Calculated properties

According to GGA-PBEsol, ScInSe2 (space group P63/mmc) (on the lattice of ScInS2) has a lowest ω_opt(Γ) (< 0 if imaginary) of 55.20 cm-1.

According to rev-vdW-DF2, Ni2AuIn (space group P4/mmm) (on the lattice of Pd2AuIn) has a lowest ω_opt(Γ) (< 0 if imaginary) of 56.79 cm-1.

According to CHGNet 0.3.0 (machine-learned potential), Ti5Ru (space group Cmmm) (remark: doubtful: it relaxed to a cell whose proportions differ from the given one's by over 8%) has a lowest ω_opt(Γ) (< 0 if imaginary) of -64.80 cm-1.

According to r²SCAN, hexagonal PtLaTe (space group P-6m2) has a lowest ω_opt(Γ) (< 0 if imaginary) of -41.84 cm-1.